{"formula": "hydroxylated α-cristobalite SiO2(101) (4.9 OH/nm², single silanols)", "case": "etch step (*O)3SiH + HCl(g) → (*O)2SiHCl + *OH (HCl breaking the Si-O back bond), supercell cross-section 1.63 nm²", "xc": "HSE06-D3(BJ)//r²SCAN+rVV10", "calculated electronic gap of the starting thin slab model, counting surface states [eV]": 7.72, "pre-reaction highest occupied energy level of the slab with respect to vacuum [eV]": -9.00, "slab conduction band minimum (CBM) including surface states, relative to vacuum, before reaction [eV]": -1.27, "calculated transition-state bandgap of the thin slab with surface states [eV]": 6.50, "calculated bandgap of the thin slab with surface states in the adsorbed-product configuration [eV]": 7.17}
{"formula": "clean Si(111)-2×2 with adatoms", "case": "reaction SiH3CH3(g) → SiH3* + CH3* (dissociative adsorption; SiH3 goes to the Si rest atom and CH3 to the Si adatom) at an adatom and the nearest rest atom (bare Si and bare Si), 1.54 nm² cell", "xc": "HSE06-D3(BJ)//r²SCAN+rVV10", "remark": "its k-points omit Γ, so the gap may be too wide", "calculated E_gap (thin slab, incl. surface states, before reaction) [eV]": 1.11, "vacuum-aligned highest occupied eigenvalue of the initial slab [eV]": -5.26, "lowest unoccupied orbital energy of the unreacted slab on the vacuum scale [eV]": -4.16, "calculated transition-state bandgap of the thin slab with surface states included [eV]": 1.08, "calculated post-reaction bandgap of the thin slab with surface states included and the products still adsorbed [eV]": 1.01}
{"formula": "NH2/NH-terminated a-Si3N4 (4.3 NH2 nm⁻², 4.3 NH nm⁻²)", "case": "etch step (*N)3SiF + HF(g) → (*N)2SiF2 + *NH (HF breaking the Si-N back bond, with a neighbouring group of the surface as the proton's relay), fourfold-coordinated Si, initially 1.61 Å from F and 1.74/1.74/1.75 Å from its N neighbors, 1.74 Å bond dissociates, 1.16 nm² simulation cell", "xc": "r²SCAN+rVV10", "remark": "one patch of a glass that a learned potential made; one site of one small amorphous model; the saddle covers only a later part of the step; the surface is metastable, as it has a lower form", "calculated transition-state bandgap of the thin slab with surface states [eV]": 3.87}
{"formula": "H/Ge(111) at a coverage of one H on every top-layer Ge atom", "case": "etch step (*Ge)2GeF2 + HF(g) → (*Ge)GeF3 + *GeH (HF breaking the Ge-Ge back bond; once the site has reacted with 1 HF), supercell cross-section 1.25 nm²", "xc": "r²SCAN+rVV10", "remark": "its k-points omit Γ, so the gap may be too wide", "calculated electronic gap of the starting thin slab model, counting surface states [eV]": 1.55, "calculated transition-state bandgap of the thin slab with surface states [eV]": 1.38, "calculated bandgap of the thin slab with surface states in the adsorbed-product configuration [eV]": 1.49}